Computed values

rMS-RPBEl run on IrAl (Pm, No. 6) finished: DOS near EF (about ±0.2 eV) = 0.390 states/eV per atom
WC run on ScNbRu4 (F-43m), on the lattice of ScNbCo4 finished: DOS near EF (about ±0.2 eV) = 0.932 states/eV per atom
r2SCAN meta-GGA run on Sr2Zn2Al (Immm, No. 71) finished: DOS near EF (about ±0.2 eV) = 0.549 states/eV per atom
vdW-DF3-opt1 run on K2AuBr2Cl2 (Cmmm), -1% biaxial strain in the (001) plane finished: DOS near EF (about ±0.2 eV) = 0.396 states/eV per atom, strain energy = 0.762 meV per atom, average in-plane stress (tensile positive) = -0.436 GPa
DFT (PBEsol) run on Mo2AuC (R-3m, No. 166) finished: DOS near EF (about ±0.2 eV) = 0.634 states/eV per atom, average electron speed at the Fermi level = 4.080 10⁵ m/s, shear modulus (VRH average) = 97.85 GPa, Young's modulus (Voigt–Reuss–Hill average) = 257.9 GPa, C11 = 368.7 GPa, C12 = 138.4 GPa
rev-vdW-DF2 run on ZnYSn2 (I4/mmm, No. 139) finished: DOS near EF (about ±0.2 eV) = 0.402 states/eV per atom, average electron speed at the Fermi level = 8.193 10⁵ m/s
MS-B86bl run on 2H-NbS2 (P63/mmc), +2% uniaxial strain along [11-20] finished: DOS near EF (about ±0.2 eV) = 0.905 states/eV per atom
WC run on MnIrCoGe (F-43m), at 6 GPa finished: DOS near EF (about ±0.2 eV) = 0.268 states/eV per atom, average electron speed at the Fermi level = 5.693 10⁵ m/s, spin polarisation near the Fermi level = 97.66 %, maximum site-projected spin moment = 3.234 μ_B
SOGGA run on chalcopyrite CuTlTe2, cell parameters taken from CuInTe2 finished: DOS near EF (about ±0.2 eV) = 0.095 states/eV per atom
HISS run on NbPd2 (Immm, No. 71) finished: DOS near EF (about ±0.2 eV) = 0.467 states/eV per atom, average electron speed at the Fermi level = 6.998 10⁵ m/s
DFT (PBEsol) run on BaRh2Zn (R-3m, No. 166) finished: DOS near EF (about ±0.2 eV) = 0.665 states/eV per atom, average electron speed at the Fermi level = 2.178 10⁵ m/s, shear modulus (VRH average) = 30.19 GPa, Young's modulus (Voigt–Reuss–Hill average) = 80.49 GPa, C11 = 199.8 GPa, C12 = 84.97 GPa
mBEEF run on AuAg (Pmmn) finished: DOS near EF (about ±0.2 eV) = 0.242 states/eV per atom, average electron speed at the Fermi level = 11.92 10⁵ m/s